{"formula": "gas-phase dissociative ionization e⁻ + AlBr3(NHMe2) → AlBr3⁺ + HNMe2 + 2 e⁻", "xc": "B2GP-PLYP-D3(BJ)//ωB97X-D3(BJ)", "remark": "not checked against measurements", "thermochemical reaction threshold ΔE(0 K) [eV]": 12.27}
{"formula": "gas-phase ion-pair formation e⁻ + SiMe3(NHSiMe3) → SiMe3⁺ + NHSiMe3⁻ + e⁻", "xc": "CCSD(T)//ωB97X-D3(BJ)", "remark": "not checked against measurements", "thermochemical reaction threshold ΔE(0 K) [eV]": 9.38}
{"formula": "the gas-phase dissociative electron attachment e⁻ + SiH2(NMe2) → SiH(NMe2) + H⁻", "xc": "B2GP-PLYP-D3(BJ)//ωB97X-D3(BJ)", "remark": "not checked against measurements", "thermochemical reaction threshold ΔE(0 K) [eV]": 1.62}
{"formula": "the gas-phase dissociative ionization e⁻ + ScH(NHMe)2 → Sc(NHMe)2 + H⁺ + 2 e⁻", "xc": "r2SCAN-D4//ωB97X-D3(BJ)", "remark": "not checked against measurements", "thermochemical reaction threshold ΔE(0 K) [eV]": 16.70}
{"formula": "gas-phase ion-pair formation e⁻ + Ta(NtBu)(NEtMe) → Ta(NEtMe)⁻ + NtBu⁺ (rearranged) + e⁻", "xc": "r2SCAN-D4//ωB97X-D3(BJ)", "remark": "not checked against measurements", "thermochemical reaction threshold ΔE(0 K) [eV]": 11.47}
{"formula": "the gas-phase dissociative electron attachment e⁻ + PH2(vinyl) → PH2⁻ + C2H3", "xc": "r2SCAN-D4//ωB97X-D3(BJ)", "remark": "not checked against measurements", "thermochemical reaction threshold ΔE(0 K) [eV]": 2.03}
{"formula": "WClBr₃⁻ + Br dissociation channel of electron attachment to an isolated WClBr₄ molecule", "xc": "ωB97M-V//ωB97X-D3(BJ)", "remark": "not checked against measurements; far from the other functionals", "thermochemical reaction threshold ΔE(0 K) [eV]": -0.59}
{"formula": "C₂F₅⁻ + CH₃⁺ ion-pair channel of gas-phase CF₃CF₂CH₃ under electron impact", "case": "parent molecule: 1,1,1,2,2-pentafluoropropane", "xc": "ωB97M-V//ωB97X-D3(BJ)", "remark": "not checked against measurements", "thermochemical reaction threshold ΔE(0 K) [eV]": 12.07}